First-principles data

When InAgSiS4 (No. 82) is calculated with r²SCAN, the √⟨u_c²⟩ of S at 298 K is 0.136 Å and the S RMS displacement ⊥ c at 298 K is 0.120 Å. When wurtz-stannite ZnCu2SiS4 is calculated with r²SCAN, the mean on-site interatomic force constant (IFC) for Cu is 69 N/m, the mean on-site interatomic force constant (IFC) for Zn is 102 N/m, the mean on-site interatomic force constant (IFC) for Si is 281 N/m and the mean on-site interatomic force constant (IFC) for S is 176 N/m. When CuH2Se2O6 (No. 14) is calculated with r2SCAN and HSE06, the frequency ω of the strongest infrared-active mode is 3098 cm^-1, the IR intensity of the most intense mode is 3221 km/mol, the total infrared absorption intensity is 9541 km/mol and the wavenumber of the highest-lying longitudinal polar phonon is 3160 cm^-1. When La2ZnS4 (lanthanum zinc sulfide) (No. 62) is calculated with r2SCAN+rVV10, the mean on-site interatomic force constant (IFC) for La is 120 N/m, the mean on-site interatomic force constant (IFC) for Zn is 101 N/m and the mean on-site interatomic force constant (IFC) for S is 100 N/m.